Calculated properties

Task: estimate the SCAN result for Rh$_4$MoAl$_5$ (P4/mmm).
Answer: net spin moment 0.08 Bohr magnetons per atom

Measurements on NiTlF3 (6H, P63/mmc) find a saturation moment per atom of 0.084 μB (77 K).
Task: estimate the PBEsol+U result for cubic perovskite NiTlF$_3$.
Answer: net spin moment 0.00 Bohr magnetons per atom

Q: What does HSE06 give for CsYMnCl6 (P-31m)?
A: The net spin moment is 0.56 Bohr magnetons per atom.

Q: What does PBEsol give for gamma′-tetracobalt nitride (at 4 GPa)?
A: The net spin moment is 1.22 Bohr magnetons per atom.

Q: What does r²SCAN give for Mn3Ir (I4/mmm) (+2.4% biaxial strain in the (001) plane, other dimensions held)?
A: The net spin moment is 2.05 Bohr magnetons per atom.

Task: estimate the r²SCAN result for CrCuTe$_2$ (R$\bar{3}$m).
Answer: net spin moment 0.75 Bohr magnetons per atom

Q: What does HSE06 give for RuNiSi (P4/nmm) (on the lattice of PtNiSi)?
A: The net spin moment is 0.60 Bohr magnetons per atom.

Q: What does PBEsol give for Rh$_2$MnIn (P4/mmm)?
A: The net spin moment is 1.07 Bohr magnetons per atom.

Task: estimate the PBEsol+U result for NiCu$_2$O$_2$ (C2/c) (spins up-down-up-down).
Answer: net spin moment 0.00 Bohr magnetons per atom

Q: What does HSEsol give for LiFeHfTiO6 (R3)?
A: The net spin moment is 0.50 Bohr magnetons per atom.

Q: What does HSE06 give for Mn$_4$MgSe$_2$Te$_3$ (I$\bar{4}$m2) (spins alternating (100) planes)?
A: The net spin moment is 0.00 Bohr magnetons per atom.

Task: estimate the HSEsol result for HfMn2Zn3 (P4/mmm) (on the lattice of HfTi2Zn3).
Answer: net spin moment 1.38 Bohr magnetons per atom

Q: What does PBEsol+SOC give for Rh$_2$USi$_2$ (I4/mmm) (+3.6% biaxial strain in the (110) plane)?
A: The net spin moment is 0.00 Bohr magnetons per atom.

Task: estimate the HSE06 result for AlNiTlF$_6$ (P312) (+3.6% biaxial strain in the (0001) plane).
Answer: net spin moment 0.22 Bohr magnetons per atom

Task: estimate the BLYP result for Al$_4$CuMn$_3$ (Pmmm).
Answer: net spin moment 0.64 Bohr magnetons per atom

Task: estimate the r2SCAN+rVV10 result for Ni$_3$Pd$_3$Fe$_2$ (Pmmm) (-3% biaxial strain in the (001) plane).
Answer: net spin moment 1.24 Bohr magnetons per atom

Task: estimate the WC result for Cd$_2$Zn$_4$NiMn (P4/mmm).
Answer: net spin moment 0.39 Bohr magnetons per atom

Task: estimate the LDA (VWN) result for Pd$_4$MnSc$_5$ (P4/mmm).
Answer: net spin moment 0.22 Bohr magnetons per atom

Q: What does HSE06 give for MnLa$_2$CdO$_6$ (R3) (R3 order with 57% unlike pairs)?
A: The net spin moment is 0.30 Bohr magnetons per atom.

Task: estimate the revTPSS result for vanadium dioxide (Pnma).
Answer: net spin moment 0.33 Bohr magnetons per atom

Q: What does rev-vdW-DF2 give for ZrMo3S5Te3 (P3m1)?
A: The net spin moment is 0.03 Bohr magnetons per atom.

Task: estimate the LDA result for GaCoIrV (F$\bar{4}$3m).
Answer: net spin moment 0.48 Bohr magnetons per atom

Q: What does LDA give for InRh$_2$Fe (Fm$\bar{3}$m)?
A: The net spin moment is 1.05 Bohr magnetons per atom.

Task: estimate the vdW-DF2 result for FeCrSr$_4$O$_6$ (C2/m).
Answer: net spin moment 0.17 Bohr magnetons per atom